Calculated properties

Within r²SCAN molecular dynamics, the recoil ejection of F from the surface of pristine Si(100) in the p(2×2) buckled-dimer reconstruction after an uptake of 6.8 HF nm⁻² (kick along the outward normal to the F atom, which has 1 F-Si bond to the surface and is outermost, 1.18 nm² cell at 0 K, one trajectory after a recoil of 8.629 eV) is found to have a perpendicular kinetic energy E$_{⊥}$ of F at 5.96 fs of 6.94 eV, a perpendicular kinetic energy E$_{⊥}$ of F at 12.88 fs of 4.73 eV, a perpendicular kinetic energy E$_{⊥}$ of F at 21.25 fs of 3.03 eV, a perpendicular kinetic energy E$_{⊥}$ of F at 30.25 fs of 2.01 eV, a perpendicular kinetic energy E$_{⊥}$ of F at 42.25 fs of 1.35 eV and a perpendicular kinetic energy E$_{⊥}$ of F at 57.25 fs of 0.94 eV.